freestanding (100)-oriented HfO2 thin film 4 cation layers thick, cut from the ferroelectric orthorhombic Pca2_1 phase, unpassivated film, lattice optimized in the film plane, pre-relaxation areas, c is the polar axis
functional: PBEsol on r²SCAN+rVV10 geometries
remark: not checked against measurements
energy of the crystal that it was cut from relative to the bulk monoclinic (P21/c) phase: 60.0 meV per cation

a free-standing (111) film of 4 cation layers cut from cubic P-43m ZrO2, bare, held to its symmetry
functional: r²SCAN on r²SCAN+rVV10 geometries
remark: not checked against measurements
energy of the crystal that it was cut from relative to the bulk monoclinic (P21/c) phase: 112.2 meV per cation

slab model of the tetragonal Hf0.5Zr0.5O2 (001) surface (P42/nmc, free-standing, 6 cation layers), indexing cell: 3.6 × 3.6 × 5.2 Å, cation order: alternating Hf/Zr planes, H2O coverage: 1 per 26 Å² cell on each face
functional: one-shot HSE06 on r²SCAN+rVV10 orbitals and geometries
remark: not checked against measurements
energy of the crystal that it was cut from relative to the bulk monoclinic (P21/c) phase: 125.5 meV per cation